DFT results

With DFT-r2SCAN, we obtain for CuNi3Pd2Te8 (R3m) a number of 3d electrons per copper atom in filled states of 9.7, a band center ε_3d − EF of occupied Cu states of -3.03 eV, a number of 3d electrons per nickel atom in filled states of 8.8, a band center ε_3d − EF of occupied Ni states of -2.54 eV, a number of 4d electrons per palladium atom in filled states of 9.2 and a band center ε_4d − EF of occupied Pd states of -3.58 eV.
Calculations on C3H11NO7P2Zn (P-1) with r2SCAN+rVV10 yield a number of 2p electrons per nitrogen atom in filled states of 3.0, an occupied N 2p band center relative to the valence band maximum of -6.12 eV, a number of 1s electrons per hydrogen atom in filled states of 0.6, an occupied H 1s band center relative to the valence band maximum of -5.23 eV, a number of 3d electrons per zinc atom in filled states of 9.9 and an occupied Zn 3d band center relative to the valence band maximum of -3.73 eV.
Calculations on LaAm3N4 (Cmmm) with DFT-r2SCAN yield a number of 5d electrons per lanthanum atom in filled states of 1.4, a band center ε_5d − EF of occupied La states of -2.45 eV, a number of 4f electrons per lanthanum atom in filled states of 0.2, a band center ε_4f − EF of occupied La states of -2.16 eV, a number of 6d electrons per americium atom in filled states of 1.4 and a band center ε_6d − EF of occupied Am states of -2.50 eV.
With DFT-r2SCAN, we obtain for HoAlGe (Cmcm) a number of 5d electrons per holmium atom in filled states of 2.3, a band center ε_5d − EF of occupied Ho states of -2.49 eV, a number of 3p electrons per aluminum atom in filled states of 2.0, a band center ε_3p − EF of occupied Al states of -4.00 eV, a number of 4s electrons per germanium atom in filled states of 1.3 and a band center ε_4s − EF of occupied Ge states of -8.82 eV.
With DFT-r2SCAN, we obtain for NbSnSb (Fmmm) a number of 4d electrons per niobium atom in filled states of 4.4, a band center ε_4d − EF of occupied Nb states of -2.36 eV, a number of 5s electrons per tin atom in filled states of 1.4, a band center ε_5s − EF of occupied Sn states of -7.30 eV, a number of 5p electrons per tin atom in filled states of 2.6 and a band center ε_5p − EF of occupied Sn states of -3.01 eV.
With r2SCAN+rVV10, we obtain for Rb3CaHg2Br9 (P-3m1) a number of 4p electrons per rubidium atom in filled states of 6.0, an occupied Rb 4p band center relative to the valence band maximum of -9.77 eV, a number of 5d electrons per mercury atom in filled states of 10, an occupied Hg 5d band center relative to the valence band maximum of -5.77 eV, a number of 4p electrons per bromine atom in filled states of 5.7 and an occupied Br 4p band center relative to the valence band maximum of -1.40 eV.
Calculations on Rb3TlAt4 (I4/mmm) with r2SCAN+rVV10 yield a number of 6p electrons per astatine atom in filled states of 5.6 and an occupied At 6p band center relative to the valence band maximum of -1.01 eV.
Calculations on BaRhGa (P4/nmm) with r2SCAN+rVV10 yield a number of 5p electrons per barium atom in filled states of 5.9, a band center ε_5p − EF of occupied Ba states of -13.91 eV, a number of 4d electrons per rhodium atom in filled states of 8.5, a band center ε_4d − EF of occupied Rh states of -2.36 eV, a number of 4s electrons per gallium atom in filled states of 1.4 and a band center ε_4s − EF of occupied Ga states of -6.27 eV.
Calculations on Na2CaCeSe4 (P2/m) with r2SCAN+rVV10 yield a number of 5d electrons per cerium atom in filled states of 2.1, a number of 4f electrons per cerium atom in filled states of 1.0, an occupied Ce 4f band center relative to the valence band maximum of -0.65 eV, a number of 4p electrons per selenium atom in filled states of 4.9 and an occupied Se 4p band center relative to the valence band maximum of -1.28 eV.
Calculations on Sc2Co2AgZn5 (P4/mbm) with DFT-r2SCAN yield a number of 3d electrons per scandium atom in filled states of 2.2, a band center ε_3d − EF of occupied Sc states of -1.89 eV, a number of 3d electrons per cobalt atom in filled states of 8.0, a band center ε_3d − EF of occupied Co states of -1.81 eV, a number of 4d electrons per silver atom in filled states of 9.8 and a band center ε_4d − EF of occupied Ag states of -5.17 eV.
With r2SCAN+U, we obtain for Pb(VO)2(PO4)2 (P21/c) a number of 6s electrons per lead atom in filled states of 1.9, an occupied Pb 6s band center relative to the valence band maximum of -6.27 eV, a number of 6p electrons per lead atom in filled states of 0.7, an occupied Pb 6p band center relative to the valence band maximum of -4.67 eV, a number of 3d electrons per vanadium atom in filled states of 3.0 and an occupied V 3d band center relative to the valence band maximum of -3.35 eV.
With DFT-r2SCAN, we obtain for Zr2AgGa2 (C2/m) a number of 4p electrons per gallium atom in filled states of 2.6 and a band center ε_4p − EF of occupied Ga states of -2.54 eV.